DFT results

crystal	case	functional	remark	result
gas-phase reaction NbCl5(py) → NbCl5 + pyridine	py: pyridine	PBE0-D3(BJ)	not checked against measurements	BDE_298 106.6 kJ/mol; reaction entropy change at 298 K, 1 bar 171 J/(mol K)
gaseous HfF4(PMe3)	name: tetrafluoro(trimethylphosphine)hafnium	binary-encounter-Bethe (BEB) theory on Hartree-Fock orbitals with an ωB97M-V threshold	not checked against measurements; Hartree-Fock's electronic state may differ from DFT's	total electron impact ionisation cross-section at 70 eV 17.1 Å²; total electron impact ionisation cross-section at 100 eV 17.5 Å²; total electron impact ionisation cross-section at 200 eV 15.0 Å²; total electron impact ionisation cross-section at 500 eV 9.37 Å²; total electron impact ionisation cross-section at 1000 eV 5.83 Å²
nitrogen-on-oxygen substitutional defect in amorphous indium-gallium-zinc oxide (In:Ga:Zn molar ratio of 5:1:3)	site-averaged value	hybrid DFT (HSE06)	a learned potential made the glass; not checked against measurements, and a related check on crystals missed; a single hole may be bound too weakly	E$_c$ − ε(+1/0) 0.52 eV; E$_c$ − ε(0/-1) 0.55 eV; ε(+1/0) − E$_v$ 1.58 eV; ε(0/-1) − E$_v$ 1.56 eV
gas-phase dissociation YCl2(SMe) → YCl2 + SMe	-	PBE0-D3(BJ)//ωB97X-D3(BJ)	not checked against measurements	energy required to break the bond at T = 0 K 3.69 eV